revPBE+D3(BJ) run on CdHg2Te4Zn (space group I-42m, #121) finished: ΔH_mix relative to HgZnTe2 (P-4m2) and HgCdTe2 (P-4m2) = -2.399 meV per atom